DFT results

Formula	Case	Method	Remark	Binding energy offset of the zinc 2p3/2 photoemission peak from the substrate's own peak [eV]
fluorinated wurtzite ZnO(10-10), with 11.9 F per nm²	surface Zn atom (bonded to 2 F and 2 O, and to O of the adsorbate; 1.0 Å below the adsorbate-free surface's top heavy atom) beside reacted hexafluoroacetylacetone (enol) (split into C5HF6O2 (on Zn) and H (on O)), coverage 0.75 per nm²	PBEsol ΔSCF on r2SCAN+rVV10 geometries	its lab check passed, but had no case like this; the surface is metastable, as it has a lower form; other products may be lower	0.32